First-principles data

Crystal; Symmetry; System; Functional; Remark; Result
Ir; Fm-3m; C-N interstitial pair, supercell of 108 sites, d(C–N) = 2.16 Å, 3 host neighbors in common, CN(C–Ir) = 6, CN(N–Ir) = 4; PBEsol on rescaled r²SCAN geometries; "not checked against measurements; may not be converged with the cell's size"; binding energy (positive if they attract) -1.291 eV
Cu; Fm-3m; W_Cu-O_i pair, 108-site cell, d_pair = 1.89 Å, 3 host neighbors in common, CN(O–Cu) = 3; RPBE on rescaled r²SCAN geometries; not checked against measurements; binding energy (positive if they attract) 0.591 eV
single Pd atom on freestanding 1H-NbS2 monolayer with an S divacancy formed by removing the top and bottom S atoms of one column; -; -; r²SCAN+rVV10 on rev-vdW-DF2 geometries; "this method missed its lab check; noisy, as this method makes the sheet falsely magnetic"; "binding energy (at its deepest site, against the free atom, positive if bound) 4.85 eV; energy relative to the free atom (at the transition state for passing through) -3.41 eV; energy relative to an adatom on the pristine sheet (at its deepest site) -1.56 eV; energy relative to an adatom on the pristine sheet (at the transition state for passing through) -0.11 eV"
NiAl; Pm-3m; N-O pair (N off-centre on a vacant Ni site and O off-centre on a vacant Ni site), CsCl type structure, 108-site supercell, 2.43 Å apart, on lattice sites 2.86 Å apart, sharing 2 host neighbours, N beside 1 Ni and 4 Al, O beside 4 Al; DFT (r2SCAN); "not checked against measurements; may include binding to the vacancies beside the guests; the interaction reaches far, so further shells and periodic images may matter"; binding energy (positive if they attract) 0.652 eV
single In atom on suspended single-layer 1T-PtS2 with one V_S in the top face; -; -; r²SCAN+rVV10; this method missed its lab check; "binding energy (at its deepest site, against the free atom, positive if bound) 2.87 eV; energy relative to the free atom (at the transition state for passing through) -0.68 eV; energy relative to bulk In (at its deepest site) -0.23 eV; energy relative to bulk In (at the transition state for passing through) 1.97 eV; energy relative to an adatom on the pristine sheet (at its deepest site) -0.85 eV; energy relative to an adatom on the pristine sheet (at the transition state for passing through) 1.34 eV"
isolated W atom on free-standing monolayer 1H-MoS2 with one Re-for-Mo substitution; -; -; HSE06+rVV10 on r²SCAN+rVV10 geometries; "the same calculation in r2SCAN+rVV10 missed its lab check; a lower state that displaces an atom of the sheet isn't counted"; "binding energy (at its deepest site, against the free atom, positive if bound) 4.64 eV; energy relative to an adatom on the pristine sheet (at its deepest site) -2.80 eV"
one Mn atom on free-standing monolayer 1H-MoSe2 with O in place of one Se of the upper face; -; -; HSE06+rVV10 on r²SCAN+rVV10 geometries; the same calculation in r2SCAN+rVV10 missed its lab check; "binding energy (at its deepest site, against the free atom, positive if bound) 1.37 eV; energy relative to the free atom (at the transition state for passing through) 1.56 eV; energy relative to an adatom on the pristine sheet (at its deepest site) -0.69 eV; energy relative to an adatom on the pristine sheet (at the transition state for passing through) 2.24 eV"
single Pt atom on freestanding 1H-MoS2 monolayer with an S divacancy formed by removing the top and bottom S atoms of one column; -; -; HSE06+rVV10 on r²SCAN+rVV10 geometries; the same calculation in r2SCAN+rVV10 missed its lab check; "binding energy (at its deepest site, against the free atom, positive if bound) 5.37 eV; energy relative to the free atom (at the transition state for passing through) -2.72 eV; energy relative to an adatom on the pristine sheet (at its deepest site) -2.49 eV; energy relative to an adatom on the pristine sheet (at the transition state for passing through) 0.16 eV"
isolated Mn atom on a suspended pristine InSe monolayer; -; -; HSE06+rVV10 on r²SCAN+rVV10 geometries; the same calculation in r2SCAN+rVV10 missed its lab check; binding energy (at its deepest site, against the free atom, positive if bound) 0.67 eV
single Mo atom on freestanding 1H-MoS2 monolayer with two adjacent S column vacancies (four S atoms missing); -; -; RPBE on r²SCAN+rVV10 geometries; the same calculation in r2SCAN+rVV10 missed its lab check; "binding energy (at its deepest site, against the free atom, positive if bound) 4.43 eV; energy relative to an adatom on the pristine sheet (at its deepest site) -3.60 eV"
single Y atom on freestanding 1H-TaS2 monolayer with an S divacancy formed by removing the top and bottom S atoms of one column; -; -; RPBE on rev-vdW-DF2 geometries; "the same calculation in r2SCAN+rVV10 missed its lab check; a lower state that displaces an atom of the sheet isn't counted"; "binding energy (at its deepest site, against the free atom, positive if bound) 5.66 eV; energy relative to an adatom on the pristine sheet (at its deepest site) 0.21 eV"
one V atom on defect-free freestanding single-layer 1T-TiS2; -; -; HSE06+rVV10 on r²SCAN+rVV10 geometries; the same calculation in r2SCAN+rVV10 missed its lab check; "binding energy (at its deepest site, against the free atom, positive if bound) 4.07 eV; energy relative to the free atom (at the transition state for passing through) -1.97 eV"